Calculated properties

Q: What does AM05 give for the (100) surface of InGaAs2 (space group P-4m2) (10.4 Å film)?
A: The valence band maximum below the vacuum level is 4.70 eV.

Task: estimate the r2SCAN result for a Sc2InN3(0 1 0) slab (space group Pmmn) (d_slab = 6.8 Å).
Answer: valence band maximum below the vacuum level 4.02 eV

Task: estimate the HSE06 result for the (10-11) surface of CaMg2P2O8 (space group P-3) (7.7 Å film).
Answer: valence band maximum below the vacuum level 7.70 eV

Task: estimate the mBEEF result for the (100) surface of SrIn2I4 (space group C2/m) (18.2 Å film).
Answer: valence band maximum below the vacuum level 6.08 eV

Q: What does HSE06+D3 give for a sheet of GaTeSiAs (space group P3m1) (2 layers) (remark: doubtful)?
A: The valence band maximum below the vacuum level is 5.79 eV.

Q: What does HSE06 give for the (001) surface of FeNiSe4 (space group P21/c) (11.5 Å film) (remark: doubtful)?
A: The valence band maximum below the vacuum level is 4.83 eV.

Task: estimate the r2SCAN result for the (010) surface of In2Ga3PAs4 (space group Imm2) (10.2 Å film).
Answer: valence band maximum below the vacuum level 5.20 eV

Q: What does PBEsol give for the (010) surface of NaLiZnSe2 (space group C2/m) (8.1 Å film)?
A: The valence band maximum below the vacuum level is 4.85 eV.

Q: What does LDA give for the (100) surface of AuAsO4 (space group I-4) (12.1 Å film)?
A: The valence band maximum below the vacuum level is 8.06 eV.

Task: estimate the HISS result for a SrV3O8(1 1 0) slab (space group C2/m) (d_slab = 9.3 Å).
Answer: valence band maximum below the vacuum level 7.43 eV

Task: estimate the PBEsol result for a CdGaNO(0 1 0) slab (space group Pca2_1) (d_slab = 13.8 Å).
Answer: valence band maximum below the vacuum level 5.14 eV

Q: What does LDA give for a nanosheet of epsilon-InSe (space group P-6m2) (2 layers thick)?
A: The valence band maximum below the vacuum level is 5.75 eV.

Q: What does PBEsol give for the (100) surface of BaSe2S (space group P-421m) (10.6 Å film)?
A: The valence band maximum below the vacuum level is 5.00 eV.

Q: What does HSE06+D3 give for a nanosheet of MoSSe (space group Pnnm) (2 layers thick)?
A: The valence band maximum below the vacuum level is 5.76 eV.

Q: What does HSEsol give for an AgHg2InS4(0 1 0) slab (space group Cm) (d_slab = 4.1 Å)?
A: The valence band maximum below the vacuum level is 6.54 eV.

Task: estimate the N12 result for a nanosheet of MoO2Cl2.
Answer: valence band maximum below the vacuum level 8.04 eV

Task: estimate the PBEsol result for the (10-10) surface of CaMg2S3 (space group P-3m1) (9.8 Å film).
Answer: valence band maximum below the vacuum level 4.27 eV

Q: What does LDA give for a Rb4IrO4(1 0 0) slab (space group I4/m) (d_slab = 12.2 Å) (remark: not the ground state)?
A: The valence band maximum below the vacuum level is 1.08 eV.

Task: estimate the MVS result for an Al(Ga) center (next to 1 Ga, 1 S and 2 Te) in a sheet of Ga3TeSeS (Al doping level: 8.33%) (remark: doubtful).
Answer: valence band maximum below the vacuum level 5.94 eV

Q: What does r2SCAN+rVV10 give for the (010) surface of CaPb2Te3 (space group Immm) (9.6 Å film)?
A: The valence band maximum below the vacuum level is 4.65 eV.

Q: What does HISS+SOC give for a CsBr3(0 1 0) slab (space group Pnma) (d_slab = 6.5 Å)?
A: The valence band maximum below the vacuum level is 7.24 eV.

Task: estimate the r2SCAN result for the (010) surface of MgCdZnS3 (space group Imm2) (7.9 Å film).
Answer: valence band maximum below the vacuum level 6.32 eV

Task: estimate the HSE06+D3 result for a nanosheet of ordered SnS1.5Se0.5 (space group P-1) (1 layer thick).
Answer: valence band maximum below the vacuum level 7.07 eV

Task: estimate the HSE06+D3 result for a sheet of CuB2C8N8 (space group C2/m) (2 layers).
Answer: valence band maximum below the vacuum level 10.80 eV